Computed values

Compound, Symmetry, Case, Theory, Density of states within about 0.4 eV of the Fermi level [states/eV per atom]
tetragonal LaZnNiGe2, "I-4m2, No. 119", "substitutional In on the Zn site (In_{Zn}), 1 in every 5 substituted", r²SCAN, 0.270
tetragonal Mg2YPd3, "P4/mmm, No. 123", "substitutional Ca on the Y site (Ca_{Y}), 1 in every 4 substituted", r²SCAN, 0.386
orthorhombic Sr2AuZn3, "Fmmm, No. 69", "substitutional Cd on the Zn site (Cd_{Zn}) (site 2 of 2), 1 in every 18 substituted", BEEF-vdW, 0.625
TiTaCo3Cu, R3m, "Sc substituting for Ti, 1 in 4", HSE, 0.673